First-principles data

We ran r²SCAN+rVV10 on monoclinic thallium monosulfide (C2/c) and found that its formation energy per atom is -0.3 eV/atom. In experiments on TlS (I4/mcm), the formation enthalpy is -52.72 kJ/mol (298 K).
We ran r2SCAN meta-GGA on Al6Mg4S13 (I-43m) and found that its formation energy per atom is -1.3 eV/atom.
We ran r2SCAN meta-GGA on NbHf2LaC2N2 (R-3m) and found that its formation energy per atom is -1.3 eV/atom.
When Al2Co3FeTa2 (Pn-3m) is calculated with r2SCAN meta-GGA, the formation energy per atom is -0.4 eV/atom.
When CsPt2Ga (I-42d) is calculated with r²SCAN+rVV10, the formation energy per atom is 0.1 eV/atom.
When TiTe2 (titanium(IV) telluride) (R-3m) is calculated with r²SCAN+rVV10, the formation energy per atom is -0.8 eV/atom. When TiTe2 (P-3m1) is measured, the formation enthalpy is -50.9 kcal/mol.
When SnGaHf (Cmcm) (spin-restricted) is calculated with r2SCAN meta-GGA, the formation energy per atom is -0.3 eV/atom.
We ran r²SCAN+rVV10 on ScBiO4 (P2/c) and found that its formation energy per atom is -2.2 eV/atom.
We ran r2SCAN meta-GGA on SnSc15YSi15O56 (C2) and found that its formation energy per atom is -3.3 eV/atom.
We ran r2SCAN meta-GGA on W7N8 (P6_3/mmc) and found that its formation energy per atom is -0.4 eV/atom.
We ran r2SCAN meta-GGA on AmY7B16 (P6/mmm) and found that its formation energy per atom is -0.6 eV/atom.
When CaBi6S9 (P-31m) is calculated with r²SCAN+rVV10, the formation energy per atom is -0.6 eV/atom.